Relaxed structures from a DFT study of aniline adsorbed on bare α-Al2O3(1-102)

They can include metastable forms and reference structures, such as a clean host or a free molecule. Learned potentials proposed many of the starting structures, and made any amorphous part.

A slab (Al60C6H7NO90), relaxed in r2SCAN+rVV10 with the first 50 atoms held:
164
Lattice="10.7983 0 0 0.6738 11.2722 0 0 0 30" pbc="T T F"
O 1.942 0.214 5
O 6.597 0.615 5
O 8.556 2.468 5
O 2.412 2.869 5
O 4.371 4.723 5
O 9.026 5.123 5
O 10.985 6.977 5
O 4.841 7.378 5
O 6.8 9.231 5
O 0.657 9.632 5
Al 8.32 0.701 5.405
Al 1.066 1.7 5.405
Al 4.136 2.955 5.405
Al 7.68 3.955 5.405
Al 10.749 5.21 5.405
Al 3.495 6.209 5.405
Al 6.565 7.464 5.405
Al 10.109 8.464 5.405
Al 2.38 9.719 5.405
Al 5.924 10.718 5.405
O 10.227 0.906 5.92
O 4.373 1.151 5.92
O 6.042 3.16 5.92
O 10.987 3.405 5.92
O 1.858 5.415 5.92
O 6.802 5.66 5.92
O 8.472 7.669 5.92
O 2.618 7.914 5.92
O 4.287 9.924 5.92
O 9.231 10.169 5.92
Al 2.884 0.315 6.686
Al 6.163 1.457 6.686
Al 9.498 2.569 6.686
Al 1.978 3.712 6.686
Al 5.314 4.824 6.686
Al 8.592 5.966 6.686
Al 1.129 7.078 6.686
Al 4.408 8.221 6.686
Al 7.743 9.333 6.686
Al 11.021 10.475 6.686
O 7.975 1.323 7.135
O 1.775 1.754 7.135
O 3.791 3.577 7.135
O 8.389 4.008 7.135
O 10.404 5.831 7.135
O 4.204 6.263 7.135
O 6.22 8.086 7.135
O 10.818 8.517 7.135
O 2.035 10.34 7.135
O 6.633 10.772 7.135
O 5.487 1.725 8.413
O 10.094 2.154 8.412
O 1.3 3.979 8.413
O 5.91 4.406 8.413
O 7.917 6.231 8.412
O 1.724 6.659 8.412
O 3.732 8.488 8.411
O 8.338 8.916 8.41
O 10.346 10.745 8.41
O 4.155 11.169 8.412
Al 8.594 0.929 8.803
Al 1.104 2.053 8.803
Al 4.407 3.181 8.804
Al 7.721 4.312 8.807
Al 11.018 5.435 8.805
Al 3.534 6.559 8.803
Al 6.843 7.687 8.802
Al 10.146 8.814 8.804
Al 2.653 9.943 8.803
Al 5.964 11.07 8.804
O 7.097 0.096 9.499
O 1.236 0.345 9.496
O 2.911 2.35 9.497
O 7.848 2.602 9.499
O 9.525 4.606 9.506
O 3.662 4.853 9.498
O 5.342 6.858 9.496
O 10.274 7.107 9.501
O 1.156 9.111 9.495
O 6.094 9.364 9.499
Al 3.042 0.643 10.188
Al 6.353 1.768 10.191
Al 9.651 2.899 10.195
Al 2.162 4.025 10.191
Al 5.474 5.151 10.189
Al 8.783 6.275 10.213
Al 1.283 7.401 10.188
Al 4.599 8.53 10.186
Al 7.897 9.662 10.194
Al 11.21 10.787 10.185
O 4.851 0.543 10.585
O 9.459 0.973 10.58
O 0.663 2.796 10.584
O 5.273 3.222 10.583
O 7.28 5.056 10.589
O 1.08 5.477 10.587
O 3.095 7.306 10.578
O 7.702 7.734 10.576
O 9.708 9.564 10.575
O 3.521 9.986 10.581
O 2.371 0.939 11.86
O 6.972 1.369 11.861
O 8.982 3.197 11.868
O 2.784 3.62 11.857
O 4.791 5.445 11.855
O 9.374 5.89 11.9
O 0.612 7.699 11.852
O 5.221 8.127 11.856
O 7.226 9.954 11.872
O 1.035 10.395 11.851
Al 5.45 0.118 12.31
Al 8.785 1.238 12.303
Al 1.258 2.379 12.306
Al 4.596 3.484 12.304
Al 7.894 4.67 12.331
Al 0.376 5.751 12.318
Al 3.686 6.881 12.295
Al 7.045 7.991 12.3
Al 10.301 9.137 12.294
Al 2.837 10.257 12.301
O 8.811 8.323 13.045
O 10.572 1.545 13.077
O 4.718 1.786 13.075
O 6.389 3.799 13.076
O 0.532 4.043 13.076
O 2.209 6.051 13.061
O 7.124 6.292 13.081
O 2.968 8.551 13.063
O 4.632 10.558 13.074
O 9.587 10.815 13.056
Al 3.078 0.994 13.584
Al 6.626 1.996 13.579
Al 9.693 3.244 13.588
Al 2.434 4.252 13.575
Al 5.5 5.497 13.57
Al 1.333 7.752 13.567
Al 4.859 8.752 13.564
Al 7.974 10.012 13.604
Al 0.678 11.006 13.585
Al 9.036 6.538 13.762
O 6.389 0.223 13.997
O 8.347 2.071 14.007
O 2.204 2.481 13.996
O 4.158 4.332 13.994
O 8.823 4.72 14.03
O 10.806 6.582 14.002
O 4.632 6.988 14.002
O 6.581 8.83 14.011
O 11.254 9.236 13.964
O 2.405 11.095 13.997
H 7.405 7.603 15.279
N 8.322 7.225 15.567
H 7.628 9.805 15.862
C 8.659 9.587 16.132
H 8.212 6.42 16.177
C 9.106 8.266 16.171
H 8.47 0.371 16.48
C 9.494 10.62 16.559
H 10.695 6.945 16.736
C 10.35 7.972 16.718
C 10.75 10.33 17.07
C 11.157 9.002 17.176
H 11.406 11.127 17.398
H 1.332 8.768 17.591

A slab (Al60C6H7NO90), relaxed in r2SCAN+rVV10 with the first 50 atoms held:
164
Lattice="10.7983 0 0 0.6738 11.2722 0 0 0 30" pbc="T T F"
O 1.942 0.214 5
O 6.597 0.615 5
O 8.556 2.468 5
O 2.412 2.869 5
O 4.371 4.723 5
O 9.026 5.123 5
O 10.985 6.977 5
O 4.841 7.378 5
O 6.8 9.231 5
O 0.657 9.632 5
Al 8.32 0.701 5.405
Al 1.066 1.7 5.405
Al 4.136 2.955 5.405
Al 7.68 3.955 5.405
Al 10.749 5.21 5.405
Al 3.495 6.209 5.405
Al 6.565 7.464 5.405
Al 10.109 8.464 5.405
Al 2.38 9.719 5.405
Al 5.924 10.718 5.405
O 10.227 0.906 5.92
O 4.373 1.151 5.92
O 6.042 3.16 5.92
O 10.987 3.405 5.92
O 1.858 5.415 5.92
O 6.802 5.66 5.92
O 8.472 7.669 5.92
O 2.618 7.914 5.92
O 4.287 9.924 5.92
O 9.231 10.169 5.92
Al 2.884 0.315 6.686
Al 6.163 1.457 6.686
Al 9.498 2.569 6.686
Al 1.978 3.712 6.686
Al 5.314 4.824 6.686
Al 8.592 5.966 6.686
Al 1.129 7.078 6.686
Al 4.408 8.221 6.686
Al 7.743 9.333 6.686
Al 11.021 10.475 6.686
O 7.975 1.323 7.135
O 1.775 1.754 7.135
O 3.791 3.577 7.135
O 8.389 4.008 7.135
O 10.404 5.831 7.135
O 4.204 6.263 7.135
O 6.22 8.086 7.135
O 10.818 8.517 7.135
O 2.035 10.34 7.135
O 6.633 10.772 7.135
O 5.487 1.726 8.41
O 10.096 2.152 8.412
O 1.302 3.978 8.413
O 5.91 4.407 8.412
O 7.916 6.235 8.412
O 1.725 6.66 8.412
O 3.732 8.488 8.413
O 8.337 8.915 8.412
O 10.345 10.743 8.411
O 4.152 11.17 8.411
Al 8.594 0.927 8.803
Al 1.108 2.051 8.805
Al 4.408 3.18 8.803
Al 7.719 4.306 8.804
Al 11.024 5.435 8.804
Al 3.535 6.561 8.805
Al 6.834 7.691 8.804
Al 10.147 8.815 8.803
Al 2.656 9.947 8.806
Al 5.958 11.07 8.802
O 7.096 0.096 9.495
O 1.235 0.346 9.501
O 2.913 2.349 9.5
O 7.849 2.599 9.498
O 9.527 4.605 9.497
O 3.663 4.853 9.499
O 5.34 6.859 9.5
O 10.277 7.109 9.498
O 1.155 9.113 9.495
O 6.09 9.363 9.5
Al 3.036 0.646 10.207
Al 6.353 1.765 10.186
Al 9.662 2.898 10.189
Al 2.165 4.019 10.195
Al 5.468 5.151 10.191
Al 8.78 6.279 10.188
Al 1.287 7.407 10.19
Al 4.593 8.533 10.199
Al 7.894 9.662 10.19
Al 11.211 10.784 10.187
O 4.85 0.545 10.575
O 9.459 0.97 10.578
O 0.672 2.793 10.589
O 5.277 3.223 10.58
O 7.279 5.055 10.582
O 1.09 5.478 10.583
O 3.094 7.307 10.584
O 7.698 7.735 10.584
O 9.703 9.56 10.579
O 3.516 9.99 10.583
O 2.396 0.936 11.888
O 6.975 1.358 11.859
O 8.982 3.196 11.855
O 2.789 3.623 11.864
O 4.794 5.446 11.861
O 9.399 5.882 11.858
O 0.616 7.699 11.861
O 5.207 8.13 11.872
O 7.218 9.969 11.861
O 1.021 10.384 11.852
Al 5.414 0.127 12.296
Al 8.789 1.24 12.299
Al 1.287 2.354 12.323
Al 4.594 3.48 12.302
Al 7.879 4.64 12.302
Al 0.416 5.747 12.308
Al 3.69 6.895 12.311
Al 7.014 7.997 12.307
Al 10.305 9.136 12.297
Al 2.849 10.284 12.319
O 10.566 1.545 13.07
O 4.742 1.793 13.061
O 6.391 3.805 13.065
O 0.532 4.047 13.069
O 2.205 6.052 13.079
O 7.148 6.298 13.073
O 8.814 8.308 13.062
O 2.957 8.552 13.078
O 4.634 10.542 13.065
O 9.566 10.812 13.067
Al 6.63 2.006 13.555
Al 9.7 3.252 13.576
Al 2.437 4.25 13.583
Al 5.51 5.497 13.577
Al 9.055 6.506 13.582
Al 1.325 7.766 13.593
Al 4.848 8.759 13.623
Al 7.942 10.012 13.568
Al 0.667 11.005 13.572
Al 3.106 0.977 13.747
O 6.382 0.227 14.034
O 8.345 2.084 13.991
O 2.191 2.494 14.012
O 4.166 4.324 14.005
O 8.82 4.737 13.993
O 10.776 6.592 13.999
O 4.64 6.978 14.005
O 6.6 8.841 13.993
O 11.225 9.242 13.991
O 2.371 11.092 13.975
H 4.951 0.395 15.29
N 3.984 0.645 15.563
H 5.498 9.395 15.831
H 3.977 1.527 16.068
C 4.502 9.574 16.233
C 4 10.872 16.286
H 4.146 7.514 16.692
C 3.759 8.522 16.77
H 1.729 0.868 16.946
C 2.795 11.129 16.929
C 2.537 8.77 17.377
C 2.073 10.08 17.475
H 1.953 7.955 17.785
H 1.124 10.282 17.957

A slab (Al60C6H7NO90), relaxed in r2SCAN+rVV10 with the first 50 atoms held:
164
Lattice="10.7983 0 0 0.6738 11.2722 0 0 0 30" pbc="T T F"
O 1.942 0.214 5
O 6.597 0.615 5
O 8.556 2.468 5
O 2.412 2.869 5
O 4.371 4.723 5
O 9.026 5.123 5
O 10.985 6.977 5
O 4.841 7.378 5
O 6.8 9.231 5
O 0.657 9.632 5
Al 8.32 0.701 5.405
Al 1.066 1.7 5.405
Al 4.136 2.955 5.405
Al 7.68 3.955 5.405
Al 10.749 5.21 5.405
Al 3.495 6.209 5.405
Al 6.565 7.464 5.405
Al 10.109 8.464 5.405
Al 2.38 9.719 5.405
Al 5.924 10.718 5.405
O 10.227 0.906 5.92
O 4.373 1.151 5.92
O 6.042 3.16 5.92
O 10.987 3.405 5.92
O 1.858 5.415 5.92
O 6.802 5.66 5.92
O 8.472 7.669 5.92
O 2.618 7.914 5.92
O 4.287 9.924 5.92
O 9.231 10.169 5.92
Al 2.884 0.315 6.686
Al 6.163 1.457 6.686
Al 9.498 2.569 6.686
Al 1.978 3.712 6.686
Al 5.314 4.824 6.686
Al 8.592 5.966 6.686
Al 1.129 7.078 6.686
Al 4.408 8.221 6.686
Al 7.743 9.333 6.686
Al 11.021 10.475 6.686
O 7.975 1.323 7.135
O 1.775 1.754 7.135
O 3.791 3.577 7.135
O 8.389 4.008 7.135
O 10.404 5.831 7.135
O 4.204 6.263 7.135
O 6.22 8.086 7.135
O 10.818 8.517 7.135
O 2.035 10.34 7.135
O 6.633 10.772 7.135
O 5.487 1.727 8.412
O 10.096 2.153 8.412
O 1.302 3.979 8.413
O 5.908 4.407 8.414
O 7.914 6.234 8.412
O 1.726 6.659 8.413
O 3.733 8.487 8.412
O 8.337 8.913 8.411
O 10.345 10.744 8.41
O 4.154 11.171 8.411
Al 8.591 0.928 8.803
Al 1.108 2.053 8.804
Al 4.408 3.183 8.804
Al 7.717 4.307 8.804
Al 11.023 5.436 8.804
Al 3.537 6.564 8.806
Al 6.833 7.689 8.805
Al 10.147 8.813 8.802
Al 2.658 9.945 8.804
Al 5.961 11.07 8.804
O 7.096 0.095 9.495
O 1.236 0.348 9.499
O 2.913 2.352 9.499
O 7.848 2.6 9.496
O 9.525 4.605 9.497
O 3.663 4.855 9.502
O 5.34 6.859 9.505
O 10.277 7.107 9.498
O 1.157 9.112 9.491
O 6.089 9.363 9.5
Al 3.041 0.647 10.2
Al 6.351 1.768 10.187
Al 9.659 2.899 10.186
Al 2.168 4.021 10.195
Al 5.466 5.152 10.198
Al 8.778 6.279 10.19
Al 1.29 7.406 10.188
Al 4.596 8.532 10.207
Al 7.895 9.658 10.187
Al 11.21 10.785 10.179
O 4.852 0.547 10.58
O 9.459 0.971 10.577
O 0.669 2.797 10.587
O 5.273 3.224 10.587
O 7.277 5.053 10.584
O 1.091 5.477 10.585
O 3.095 7.311 10.587
O 7.694 7.732 10.585
O 9.704 9.557 10.573
O 3.517 9.991 10.58
O 1.026 10.378 11.84
O 2.392 0.949 11.875
O 6.972 1.376 11.855
O 8.983 3.198 11.855
O 2.787 3.619 11.869
O 4.797 5.451 11.869
O 9.4 5.88 11.858
O 0.616 7.698 11.858
O 5.197 8.143 11.889
O 7.224 9.961 11.853
Al 5.436 0.122 12.304
Al 8.781 1.242 12.296
Al 1.278 2.364 12.312
Al 4.599 3.482 12.314
Al 7.872 4.639 12.306
Al 0.417 5.749 12.308
Al 3.703 6.914 12.323
Al 6.999 8.003 12.314
Al 10.305 9.133 12.288
Al 2.849 10.261 12.306
O 10.571 1.548 13.067
O 4.729 1.787 13.092
O 6.389 3.8 13.075
O 0.54 4.044 13.079
O 2.207 6.056 13.077
O 7.146 6.299 13.076
O 8.818 8.308 13.059
O 2.954 8.553 13.087
O 4.632 10.561 13.061
O 9.579 10.811 13.052
Al 6.63 1.996 13.577
Al 9.696 3.254 13.572
Al 2.443 4.259 13.579
Al 5.508 5.501 13.59
Al 9.053 6.508 13.58
Al 1.324 7.765 13.588
Al 7.954 10.004 13.561
Al 0.667 11.005 13.551
Al 3.1 0.962 13.671
Al 4.848 8.781 13.696
O 2.375 11.09 13.946
O 6.418 0.224 13.986
O 8.353 2.084 13.995
O 2.203 2.485 14.024
O 4.163 4.327 14.005
O 8.821 4.738 13.992
O 10.776 6.592 13.997
O 4.639 6.982 14.018
O 6.609 8.846 13.997
O 11.229 9.244 13.987
H 6.024 10.826 15.727
H 1.577 2.215 15.984
H 3.954 1.555 16.11
C 5 10.7 16.052
C 3.526 0.558 16.196
H 5.124 8.551 16.198
C 4.477 9.422 16.246
C 2.184 0.422 16.619
N 1.389 1.531 16.715
C 3.16 9.3 16.715
H 0.407 1.351 16.853
H 2.754 8.315 16.919
C 2.372 10.411 16.921
H 1.345 10.297 17.251
